monoclinic HfO₂(001) slab supported on non-crystalline SiO₂, Hf atom (bonded to 7 O at 1.93 to 2.63 Å and 1 H at 1.96 Å; bonded to the added H; 1.3 Å into the monoclinic HfO2 from the interface) at interstitial H (charge -1; 1.2 Å into the monoclinic HfO2 from the interface) in a stack by r2SCAN ΔSCF on HSE06 geometries (remark: atoms' shifts narrowly missed their lab check; one small model of the interface; the frozen core made Hf's shifts 21% too large in test molecules) → XPS binding-energy shift of Hf 4f from the same atom's defect-free value -0.50 eV
monoclinic HfO₂, hafnium self-interstitial, charge +4, atom: Hf with 7 O at 1.96 to 2.36 Å and 1 Hf at 2.67 Å, bonded to the defect's own Hf by r2SCAN ΔSCF (remark: such values missed their lab check, which had only other elements; the frozen core may make Hf's shifts 10 to 20% too large) → Hf 4f core-level shift relative to the perfect crystal 0.94 eV, initial-state contribution to the Hf 4f core-level shift relative to the perfect crystal 1.00 eV, final-state term of the Hf 4f CLS (referenced to the defect-free bulk) -0.06 eV